Simulation summary

With PBE, we obtain for the BeCdSeTe(112̄0) surface (P3m1) (6.2 Å thin film) an average nearest-neighbor distance ⟨dNN⟩ of 2.349 Å, a vertical distance between the film's topmost and bottommost nuclei of 4.583 Å and a shortest nearest-neighbor distance of 2.138 Å.

Calculations on a lead dopant on an indium site (next to 4 As) in AlAs₂In₂Sb (Imm2) (on 1 of 10 sublattice sites) with PBE+D3(BJ) (remark: doubtful: it includes the strain energy of another functional's geometry) yield a substitution energy of 1.01 eV.